Computed values

[r2SCAN] MnPt5Au2 (No. 139): elastic constant (C11) = 275 GPa, elastic constant (C12) = 187 GPa, elastic constant (C13) = 179 GPa, elastic constant (C33) = 265 GPa, elastic constant (C44) = 70.7 GPa, elastic constant (C66) = 77.1 GPa
[r2SCAN] Y6Ag2S (No. 14): volume = 27.6 Å³/atom
[r2SCAN+rVV10] C15H20N2O (No. 9): mean Bader basin volume (C) = 9.7 Å³, mean Bader basin volume (H) = 6.6 Å³, mean Bader basin volume (O) = 17.1 Å³, mean Bader basin volume (N) = 12.0 Å³
[r2SCAN+U] CsSn2VF8 (P-1): energy above hull = 55 meV/atom, density = 4.40 g/cm³, formation energy with spin-orbit coupling = -2.763 eV/atom
[HSE06] Sr6As3N (No. 14): calculated least direct gap = 1.32 eV, calculated band gap with spin-orbit coupling = 1.30 eV
[r2SCAN] ScPdZn3 (No. 221): states at the Fermi level = 0.51 per eV per atom
[r2SCAN] D024 TiNi3: colour CIELAB (L*) = 86, colour CIELAB (a*) = -1, colour CIELAB (b*) = -1, colour CIELAB (C*) = 2
[r2SCAN] ordered Hf0.5Ti1.5C (No. 164): field gradient Vzz (Hf) = -1.05 ×10²¹ V/m², field gradient's asymmetry (Hf) = 0.00, quadrupole coupling size (Hf) = 85.2 MHz, highest NQR line (Hf) = 18.3 MHz, field gradient Vzz (Ti) = 1.59 ×10²¹ V/m², field gradient's asymmetry (Ti) = 0.27
[r2SCAN] CaRhPdGe2 (No. 119): volume = 18.2 Å³/atom
[r2SCAN+rVV10] C2H4K2N8O2 (No. 14): bulk over shear modulus = 2.64, longitudinal sound speed = 4.67 km/s, transverse sound speed = 2.34 km/s, mean sound speed = 2.63 km/s, Debye temperature = 348 K, minimum lattice thermal conductivity = 1.0 W/(m K)
[r2SCAN shifted to the HSE06 gap] Rb3Li2PuF9 (P-3m1): onset of direct absorption at 1 per μm = 5.59 eV, calculated onset above band gap = 1.59 eV, onset of direct absorption at 10 per μm = 7.67 eV, direct absorption at 589 nm = 0.00 per μm, efficiency of an ideal solar cell 0.5 μm thick by direct absorption = 0.0 %
[HSE06] VF3·3H2O (No. 160): calculated least direct gap = 3.96 eV